Computed values

Within r2SCAN, BaZrN2 (R-3m) is found to have a cell parameter a of 3.416 Å, a c lattice constant of 18.91 Å, a density of 6.688 g/cm^3, a mean distance to the closest neighbouring atom of 2.419 Å, a minimum distance from N to its nearest neighbors of 2.292 Å and a largest N–ligand distance in the first coordination shell of 2.292 Å.
MnRe2O8 (P-3m1) (+1.5% biaxial strain in the (0001) plane) was studied in r2SCAN+rVV10 (remark: not the ground state), where its net magnetic moment μ equals 0.45 μB/atom.
Within PBEsol, MgNbNi2 (Fm-3m) is found to have a DOS within ~0.2 eV of EF of 0.970 states/eV per atom, a ⟨vF⟩ of 2.799 10⁵ m/s, a modulus of rigidity (Hill average) of 59.61 GPa, a polycrystalline Young's modulus (Hill) of 159.2 GPa, a c11 of 215.2 GPa and a c12 of 133.4 GPa.
Within HSEsol, MgZn2Te3 (Imm2, no. 44) is found to have a theoretical electronic band gap of 2.46 eV.
Ti2NbMoC3 (Cm, no. 8) was studied in PBEsol+DMFT, where its theoretical electronic band gap equals 0.00 eV.
Within HSE06, Ti3Pt4Bi4 (I-42m) (+2% biaxial strain in the (100) plane) is found to have a mean atomic volume of 22.9 Å³ per atom.
Within r2SCAN+SOC, FeMoB2 (Amm2, no. 38) is found to have a net magnetic moment μ of 0.59 μB/atom.
Mn2Rh3P (P-3m1) was studied in PET-OMat-S (machine-learned potential), where its lowest ω_opt(Γ) (< 0 if imaginary) equals -62.72 cm⁻¹.
Within PBEsol, La3Fe2Ge4 (C2/m, no. 12) (strained +2.4% in shear between [100] and [010]) is found to have a net magnetic moment μ of 0.08 μB/atom.
Al3In4N4P3 (Imm2, no. 44) was studied in r2SCAN+rVV10, where its mean atomic volume equals 17.1 Å³ per atom.
Within r2SCAN, Sc3CuPd (P2/m, no. 10) is found to have a ΔHf of -0.40 eV atom⁻¹.
Within SevenNet-l3i5 (machine-learned potential), VSi3C4 (R3m, no. 160) is found to have a c44 of 50.06 GPa, a ν (Hill average) of 0.332, a longitudinal acoustic velocity (polycrystalline average) of 9.280 km/s, a transverse sound velocity vt of the polycrystalline aggregate of 4.659 km/s and a θD^el of 706.0 K.
Within r2SCAN+D3(BJ), NbMo3Se6Te2 (P3m1, no. 156) (biaxially strained by +1.6% in the (0001) plane, cell otherwise fixed) is found to have a mean distance to the closest neighbouring atom of 2.592 Å, a minimum distance from Mo to its nearest neighbors of 2.547 Å and a largest Mo–ligand distance in the first coordination shell of 2.716 Å.
Within HSE06, PbWO4 (I41/a, no. 88) (constrained to the CaWO4 lattice) is found to have a theoretical electronic band gap of 3.58 eV. Experimentally, unstrained PbWO4 (scheelite, I41/a) has a band gap of 3.9 eV.
HfZrS2Se2 (C2/m, no. 12) was studied in HSE06+D3(BJ), where its theoretical electronic band gap equals 1.15 eV.
Within HSE06, Cs3InBr6 (Fm-3m, no. 225) (constrained to the Cs3BiBr6 lattice) is found to have a theoretical electronic band gap of 3.81 eV.
Within PBEsol, FeRh2Ga (P4/mmm) is found to have a density of 10.45 g/cm^3, a mean distance to the closest neighbouring atom of 2.574 Å, a cell parameter a of 2.976 Å, a c lattice constant of 5.942 Å and an average Ga-site bond length (14 nearest neighbors) of 2.745 Å.
IrAg7 (Fm-3m, no. 225) (constrained to the IrPd7 lattice) was studied in LDA (VWN), where its DOS within ~0.2 eV of EF equals 0.401 states/eV per atom.
Within PET-OMat-S (machine-learned potential), Mn3FeAl4 (P4/mmm, no. 123) (remark: doubtful: it relaxed to a cell whose proportions differ from the given one's by over 8%) is found to have a B0 of 141 GPa.
Cs3KAg2Sb2 (Pm, no. 6) was studied in TPSS, where its hole eff. mass (directional harmonic avg.) equals 1.919 m_e.
Within MACE-MPA-0 (machine-learned potential), Ti4IrAl5 (P4/mmm) is found to have a ΔHf of -0.51 eV atom⁻¹.
Within PBEsol, FeSi2 (P6/mmm, no. 191) is found to have a DOS within ~0.2 eV of EF of 0.588 states/eV per atom, a ⟨vF⟩ of 4.909 10⁵ m/s, a spin polarisation near the Fermi level of -20.96 %, a largest single-site spin moment (m_max) of 2.269 μ_B and an E − E(Cmce) of 750.0 meV atom⁻¹.
Within r2SCAN, CoIn2 (Fm-3m, no. 225) (constrained to the PdIn2 lattice) is found to have a theoretical electronic band gap of 0.00 eV.
Within HSE06, MgSiB4 (P6/mmm, no. 191) is found to have a DOS within ~0.2 eV of EF of 0.121 states/eV per atom.